Sn3Ge2Si7 in P3m1, +1% biaxial strain in the (11-20) plane | GFN1-xTB (tight binding) | energy relative to the unstrained cell 1.841 meV/atom | mean in-plane stress, positive in tension 1.231 GPa